Formula & Space group & Theory & Result \\
\hline
Sm$_{4}$NiCd & F$\bar{4}$3m, no. 216 & r2SCAN & D$_{calc}$ 7.96 g cm⁻³; total DOS at the Fermi energy 0.74 per eV per atom \\
Ca$_{3}$Al$_{2}$O$_{6}$ & R$\bar{3}$, no. 148 & r²SCAN, harmonic & lowest zone-center optical phonon frequency from r2SCAN (imaginary modes shown as negative) -129 1/cm; highest optical phonon frequency at the Gamma point calculated with r2SCAN without LO/TO splitting 910 1/cm; lowest r2SCAN phonon frequency at zone-boundary points q = G/2 (negative if imaginary) -149 1/cm; r2SCAN most negative phonon frequency (0 if no imaginary modes) -149 1/cm; ω$_{max}$ (r2SCAN) 946 1/cm \\
LaPdCu & P-6m2 & r2SCAN & formation energy per atom -0.56 eV/atom \\
BeZnSi$_{2}$P$_{4}$ & I$\bar{4}$, no. 82 & HSE06 with spin-orbit coupling where it matters, at 300 K & m*$_{DOS}$,h (HSE06) 0.99 m0 \\